DFT results

compound; symmetry; case; measured; theory; remark; result
trigonal NbMoS3Se; #156; -; -; DFT (LDA); doubtful: it includes the strain energy of another functional's geometry; formation energy -1.14 eV/atom
monoclinic K2FeCoSe4; #5; -2.4% (001) biaxial strain; -; DFT-PBE; -; "a-axis lattice constant 7.118 Å; unit cell dimension b 11.48 Å; c 5.591 Å; density 4.004 g cm⁻³; average nearest-neighbor distance ⟨dNN⟩ 2.596 Å; minimum first-shell distance around Se 2.321 Å"
monoclinic Na4ZrCO6; #5; -; -; DFT (LDA); doubtful; hole effective mass (harmonic mean over directions) 3.101 m_e
rhombohedral AgCuAl3; #160; -; -; MACE-MPA-0 (machine-learned potential); -; formation energy -0.02 eV/atom
monoclinic sodium ferrite; #12; +2% (001) biaxial strain; unstrained NaFeO2 (β, Pna21): ordered moment = 4.2 μB (for Fe, 290 K); AM05; -; "largest on-site spin moment 3.636 Bohr magnetons; E_strain 7.451 meV/atom; mean in-plane stress σ∥ (positive = tensile) 5.391 GPa"
L12 zirconium trialuminide; #221; -; ZrAl3 (phase not stated): Young's modulus = 196 GPa (phase of the measured sample not explicitly stated); DFT-r2SCAN; -; "density of states within about 0.2 eV of the Fermi energy 0.423 states/eV per atom; avg. Fermi velocity vF 7.558 10⁵ m/s; GH 74.64 GPa; polycrystalline Young's modulus (Hill) 183.1 GPa; second-order elastic constant C11 197.3 GPa; second-order elastic constant C12 68.72 GPa"
DyCrTeO6; P-31c; -; -; PBE+U; -; formation energy -2.55 eV/atom
trigonal MnCdTe2; #164; -; -; PET-OMat-S (machine-learned potential); -; lowest optical phonon frequency at Γ (imaginary shown as negative) 57.90 cm⁻¹
tetragonal hafnium germanate; #119; lattice parameters set to HfSiO4 values; -; HSE06@PBE; -; calculated VBM–CBM gap 5.74 eV
trigonal PbSi2CGe2; #156; -; -; RPBE; -; calculated VBM–CBM gap 0.00 eV
CuAu-ordered GaAlAs2; #115; -; -; DFT-PBE; -; atomic volume 23.8 Å3/atom
CdHgZnTe3; P3m1; +1.6% uniaxial strain along [11-20], other dimensions held; -; Stillinger-Weber (force field); -; "E_strain 1.941 meV/atom; uniaxial stress σ (positive in tension) 1.201 GPa"
cubic NaLaHf2O6; #225; under 12 GPa pressure; -; DFT-PBE; -; "GH 102.2 GPa; polycrystalline Young's modulus (Hill) 264.8 GPa; second-order elastic constant C11 450.1 GPa; second-order elastic constant C12 98.61 GPa; second-order elastic constant C44 69.95 GPa"
trigonal Mn2BiCl; #156; -; -; revPBE; -; net spin moment 0.00 Bohr magnetons per atom
Sc2InN3; P-3m1; -; -; DFT-PBEsol; -; εs 45.0
Ga3AlAs4; Cm; +3% uniaxial strain along [001]; -; DFT-PBEsol; -; atomic volume 23.3 Å3/atom
Sb2TaNbS8; -; freestanding sheet, -0.5% in-plane biaxial strain; -; PET-OMAD-S (machine-learned potential); -; lowest optical phonon frequency at Γ (imaginary shown as negative) 30.31 cm⁻¹
tetragonal lithium calcium silicate; #121; under 7.5 GPa pressure; -; DFT-PBEsol; doubtful; hole effective mass (harmonic mean over directions) 1.873 m_e
tetragonal HfSi2N3; #139; -; -; MACE-MPA-0 (machine-learned potential); -; formation energy -0.42 eV/atom
monoclinic PdNiGe2; #11; -; -; PET-OMat-S (machine-learned potential); -; compression modulus 124 GPa
LiSr3TaO6; R-3c; -; -; r2SCAN+D3(BJ); -; "second-order elastic constant C33 190.7 GPa; second-order elastic constant C44 46.56 GPa; Hill-averaged Poisson ratio 0.278; vL (polycrystal) 5.478 km/s; transverse acoustic velocity vT in polycrystalline form 3.036 km/s; elastic Debye temperature θD 418.4 K"
orthorhombic ZrTa2NbN4; #65; under 3 GPa pressure; -; rSCAN; -; density of states within about 0.2 eV of the Fermi energy 0.368 states/eV per atom
Pd2PtNiGe2; P-6m2; -; -; PET-OMat-S (machine-learned potential); -; atomic volume 14.8 Å3/atom
cubic BaCaYNbO6; #216; -; -; DFT (LDA); doubtful: it includes the strain energy of another functional's geometry; formation energy -3.32 eV/atom